DFT results

Crystal & Space group & Case & Method & Energy of formation [eV/atom] & observed \\
\hline
CsW2O6 & Fd-3m & - & DFT (r2SCAN) & -2.35 & - \\
Cs2Po & Pnma & - & optB86b-vdW & -1.00 & - \\
BiFeO3 & P4mm & - & DFT (r2SCAN) & -1.47 & - \\
potassium aluminum hydride (K2AlH5) & P4/mmm & - & DFT (r2SCAN) & -0.32 & - \\
magnesium manganese fluoride (MgMnF4) & I4_1md & - & DFT (r2SCAN) & -3.35 & - \\
manganese chromium tungsten oxide (MnCrWO6) & C2 & - & r²SCAN+U & -2.10 & - \\
cesium lead indium selenide (CsPb2InSe6) & P1 & - & HSEsol & -0.50 & - \\
Hg2GeSe4 & I-4 & - & DFT (r2SCAN) & -0.29 & - \\
h-YFeO3 & P6_3/mmc & - & DFT (PBE) & -2.42 & - \\
Sr2(NO3)(OH)3 & P-62m & - & hybrid DFT (HSE06) & -1.60 & - \\
Ca2ZnP2 & Cmc21 & - & DFT (r2SCAN) & -1.16 & - \\
2H-WTe2 & P6_3/mmc & - & r²SCAN+rVV10 & -0.07 & WTe2 (Pmn21): formation enthalpy -38 kJ/mol (single crystal, 298.15 K, fluorine combustion calorimetry) \\
lithium cobalt hydride (LiCoH3) & Pm-3m & nonmagnetic calculation & DFT (r2SCAN) & -0.21 & - \\
lithium silver lutetium chloride (Li2AgLuCl6) & C2 & - & DFT (r2SCAN) & -1.97 & - \\
magnesium nickel hydride (Mg2NiH6) & Fm-3m & - & DFT (r2SCAN) & -0.12 & - \\
beryllium gallium rhenium oxide (BeGaReO6) & P2_1 & - & r²SCAN+rVV10 & -2.06 & - \\